Y<sub>5</sub>AuCu<sub>4</sub> (#123), (101)-oriented surface, 10.2 Å slab by N12 → workfunction 3.20 eV
pentavanadium trisilicide (#140), (101)-oriented surface, 10.4 Å slab by DFT-HSE06 → workfunction 4.28 eV
SrCa<sub>2</sub>Zn<sub>2</sub>Ga<sub>2</sub> (#166), (11-20)-oriented surface, 6.7 Å slab by DFT-PBEsol → workfunction 3.19 eV
Zr<sub>3</sub>NbBi, (001)-oriented film, thickness: approx. 11 Å, indexing: ordered cell by DFT-r2SCAN → workfunction 3.98 eV
MoCo<sub>2</sub> (#63), (001)-oriented surface, 4.1 Å slab by PBEsol+SOC → workfunction 4.91 eV
YRu<sub>2</sub>GeSi (#107), (100)-oriented surface, 8.3 Å slab by r²SCAN+rVV10 → workfunction 4.50 eV
Pt4S2Se3Te3, Br substituting for Te (site 1 of 3) in a sheet, 1 in 6 by HSE06+D3(BJ) (remark: doubtful) → workfunction 4.18 eV
MgLaNi<sub>2</sub>As<sub>2</sub> (#164), (10-10)-oriented surface, 10.7 Å slab by r²SCAN+rVV10 → workfunction 4.56 eV